DFT results

According to rVV10, Se-site Sb (site 2 of 3) in Ga3InSe3Te (#156) (1 out of 12) (remark: doubtful: the moment doesn't fit the electron count, so bands are partly filled on this k-mesh) has a net spin moment of the cell of 0.551 μB and a largest spin moment on one atom of 0.040 μB.
At the r2SCAN+rVV10 level, Sn-site Li (next to 3 S and 3 Te) in Pb4S3Sn2Te3 (#156) (1 out of 6) (remark: doubtful: the moment doesn't fit the electron count, so bands are partly filled on this k-mesh) shows a net spin moment of the cell of 0.555 μB and a largest spin moment on one atom of 0.056 μB.
According to r2SCAN+rVV10, Br-site Cl (5-fold site) in Br4Li2Mn (#65) (1 out of 16) has a net spin moment of the cell of 20 μB and a largest spin moment on one atom of 4.598 μB.
At the r2SCAN level, Ti-site Si in InNTi3 (#221) (1 out of 24) (remark: doubtful: the moment doesn't fit the electron count, so bands are partly filled on this k-mesh) shows a net spin moment of the cell of 7.336 μB and a largest spin moment on one atom of 0.489 μB.
According to TPSS, Bi substituting for Si in wadsleyite (Mg2SiO4) (Imma) (1 in 4) has a net spin moment of the cell of 1 μB and a largest spin moment on one atom of 0.232 μB.
At the r2SCAN+D3(BJ) level, Cu-site Pd in chalcopyrite BCuSe2 (25% Pd doping) shows a net spin moment of the cell of 0.963 μB and a largest spin moment on one atom of 0.407 μB.
According to r2SCAN+D3(BJ)-ATM, Y-site Ag in β-O7Si2Y2 (16.7% Ag doping) has a net spin moment of the cell of 2 μB and a largest spin moment on one atom of 0.812 μB.
At the r2SCAN level, Zn-site Co in ilmenite O3SnZn (12.5% Co doping) shows a net spin moment of the cell of 3 μB and a largest spin moment on one atom of 2.633 μB.
According to r2SCAN, Sb-site Ge in As5Ga6Sb (#156) (1 out of 4) (remark: doubtful: the moment doesn't fit the electron count, so bands are partly filled on this k-mesh) has a net spin moment of the cell of 0.556 μB and a largest spin moment on one atom of 0.065 μB.
At the r2SCAN+D3(BJ) level, F substituting for O (site 2 of 7) in BaCdP2O7 (P-1) (1 in 28) shows a net spin moment of the cell of 1 μB and a largest spin moment on one atom of 0.124 μB.
According to LDA, a neutral O vacancy (next to 2 In and 1 Sb) in In2MoO8Sb (#65) (24-atom simulation cell) (remark: not the ground state; doubtful) has a net spin moment of the cell of 0.103 μB and a largest spin moment on one atom of 0.052 μB.
At the PBEsol level, a neutral Cl interstitial in Cl4CsFe (#62) (24-atom simulation cell) shows a net spin moment of the cell of 19 μB and a largest spin moment on one atom of 3.684 μB.